Calculated properties

Ca2Cu4AgGa3 [P-4m2] | r²SCAN | density of states at the Fermi level: 0.43 per eV per atom